According to PBE0-D3(BJ), the gas-phase reaction Hf(NMe2)3(O2CH) → Hf(NMe2)3 + O2CH (remark: not checked against measurements; the functionals disagree widely) has a bond dissociation enthalpy at 298 K of 537.5 kJ/mol and a reaction entropy at 298 K and 1 bar of 178 J/(mol K).
According to ωB97M-V//r2SCAN+rVV10, the etch step *Al + *OH + HCl(g) → *Al-Cl + H2O(g) (HCl turning OH into H2O) on OH-terminated a-Al$_2$O$_3$, 7.2 OH/nm² (A = 1.11 nm² per surface cell) (remark: not checked against measurements; a higher saddle may lie on the way; one patch of a glass that a learned potential made; the saddle covers only a later part of the step; the saddle covers only part of the step; the surface is metastable, as it has a lower form) has a reverse barrier (from the adsorbed products) of 0.35 eV.
According to HSE06 on r2SCAN geometries, an O atom (bonded to 3 In and 1 Ga; 3.43 Å from the defect) at interstitial H (charge +1; as a hydroxyl; nearest metals Ga at 2.4 Å, In at 2.6 Å, Ga at 2.9 Å, In at 3.0 Å and In at 3.2 Å) in amorphous ternary oxide containing indium and gallium in a mole ratio of 1 to 1 (remark: such values missed their lab check; a learned potential made the glass) has a quadrupole coupling C_Q of ¹⁷O of 3.50 MHz.
According to ωB97M-V//ωB97X-D3(BJ), the gas-phase dissociation PCl2(OiPr)⁺ → PCl2 + OiPr⁺ (rearranged) (remark: not checked against measurements) has a dissociation energy at 0 K of 0.31 eV.
At the ωB97M-V/SMD//B3LYP-D4 level, the conversion of NH$_2$OH + Si(OH)$_3$(N(SiH$_3$)$_2$) to Si(OH)$_3$(ONH$_2$) + SiH$_3$(NHSiH$_3$) in water (in pure water, 1 M undissociated molecules, continuum solvation only) (remark: checked against only a few measurements) shows a Gibbs energy of reaction at 25 °C of -25.7 kJ/mol and an electronic energy of reaction of -16.6 kJ/mol.
At the ωB97X-D3(BJ) level, the reactant complex of the gas-phase ligand exchange Al(CH3)2Cl + SiH2Cl2 → AlH(CH3)Cl + SiHCl2CH3 (singlet) shows a Al-C distance (bond that the reaction breaks) of 1.94 Å, a Al-C Mayer bond order (bond that the reaction breaks) of 1.10, a Si-H distance (bond that the reaction breaks) of 1.47 Å, a Si-H Mayer bond order (bond that the reaction breaks) of 0.95, a Al-H distance (bond that the reaction forms) of 3.44 Å and a Al-H Mayer bond order (bond that the reaction forms) of 0.00.
At the r2SCAN ΔSCF on r2SCAN+rVV10 geometries level, a surface Zn atom (bonded to 3 O; 1.5 Å below the adsorbate-free surface's top heavy atom) beside reacted AlMe2Cl (split into C2H6Al (on O) and Cl (on Zn)) on hydroxylated wurtzite ZnO(0001), with 5.6 bridging OH per nm² (coverage 0.92 per nm²) (remark: its lab check passed, but had no case like this; the slab has an unscreened polarization field; the slab's own field lowers the top's lines by roughly 0.2 eV against the substrate's; other products may be lower) shows a core-level Zn 2p3/2 binding-energy shift (relative to the substrate's own line) of 0.77 eV and an initial-state part of the Zn 2p3/2 shift (relative to the substrate's own line) of 0.70 eV.
At the optB88-vdW//r2SCAN+rVV10 level, the reaction HfCp2Me2 → Hf(C5H5)2Me* + Me* (HfCp2Me2 = bis(cyclopentadienyl)dimethylhafnium) on pristine Ru(0001) (slab cell with a surface area of 1.01 nm²) (remark: not checked against measurements) shows a reaction energy (from the separated reactants to the adsorbed products) of -2.42 eV.
According to harmonic transition-state theory on RPBE//rev-vdW-DF2, cyclo[CH(SiCl$_2$)CHCHCHCH](ads) → cyclo[CH(SiCl)CHCHCHCH](ads) + Cl(ads) on the Ni-terminated (100) surface of δ-Ni$_2$Si, indexed with b < a < c has a log10 of the forward rate constant in s⁻¹ (200 °C) of 9.5, a log10 of the forward rate constant in s⁻¹ (300 °C) of 10.1, a log10 of the forward rate constant in s⁻¹ (400 °C) of 10.5 and a log10 of the backward rate constant in s⁻¹ (300 °C, per site at unit coverages) of 9.5.
According to harmonic transition-state theory on r2SCAN+rVV10//rev-vdW-DF2, Cl loss from Ta(NH)Cl$_5$* to give Ta(NH)Cl$_4$* and Cl* on the N-terminated (10-11) facet of epsilon-TaN (remark: the same calculation in rev-vdW-DF2 missed its lab check on barriers; a bond is so stretched that an adsorbate may be little more than its pieces) has a log10 of the backward rate constant in s⁻¹ (300 °C, per site at unit coverages) of -11.7.
According to DD-r2SCAN, the silver interstitial (Ag$_{i}$) in monoclinic hafnia (#14) (net magnetization 1 μB (q = +2), 0 μB (q = +1)) (remark: the host also self-traps holes; such values missed their lab check) has a vertical emission energy if radiative (hole capture at charge +1) of 0.48 eV and a vertical photoionization energy (hole release from charge +2) of 3.47 eV.
At the transition-state theory with Eckart tunneling on ωB97M-V//ωB97X-D3(BJ) level, the gas-phase protolysis Mo(CH2CHCH2)Cp(CO)2 + CH3OH → Mo(CH2CHCH2)(CH3O)(CO)2 + CpH (remark: this method missed its lab check on rates; part of the path wasn't followed, so the barrier may be higher) shows a log10 of the rate constant in cm³ molecule⁻¹ s⁻¹ (100 °C, high-pressure limit) of -36.1, a log10 of the rate constant in cm³ molecule⁻¹ s⁻¹ (200 °C, high-pressure limit) of -31.5, a log10 of the rate constant in cm³ molecule⁻¹ s⁻¹ (300 °C, high-pressure limit) of -28.5 and a log10 of the rate constant in cm³ molecule⁻¹ s⁻¹ (400 °C, high-pressure limit) of -26.4.
According to r2SCAN+rVV10, the reaction MoO2(acac)2 → C10H13MoO6* + H* (by C-H scission; MoO2(acac)2 = bis(acetylacetonato)dioxomolybdenum) at a full inhibitor layer of acetic acid (bound by AcOH → C2H3O* + O* + ½ H2; 3.9 per nm²) on pristine Mo(110) (slab cell with a surface area of 1.54 nm²) has a reacting C-H distance at the transition state of 1.68 Å, a reacting H-Mo distance at the transition state of 1.80 Å and a reacting C-Mo distance at the transition state of 2.49 Å.
At the HSE06 level, wurtzite Ga0.75Sc0.25N with La on 16.7% of the cation sites (stress-free, one quasi-random Ga28Sc12La8N48 cell) (remark: this method missed its lab check) shows a theoretical band gap (counting any defect levels) of 2.74 eV.
At the r²SCAN level, Mg_i in amorphous Ti$_{37}$Al$_{27}$C$_{36}$ (starting positions at the largest voids, after relaxation, mean over sites) (remark: this method missed its lab check; a learned potential made the glass; single hops understate the barrier to diffusion) shows a barrier of the easiest single hop of 1.25 eV and a solution energy at the easiest hop's saddle (against bulk Mg) of 1.91 eV.
At the r²SCAN level, a nitrogen-on-oxygen substitution (NO) in α-tellurium dioxide (#92) (remark: this charge state isn't settled) shows a distance from the N atom to its nearest neighbour, O (charge +5) of 1.24 Å, a displacement of the N atom from the lattice site (charge +5) of 2.31 Å, a distance from the N atom to its nearest neighbour, O (charge +2) of 1.31 Å and a displacement of the N atom from the lattice site (charge +2) of 0.35 Å.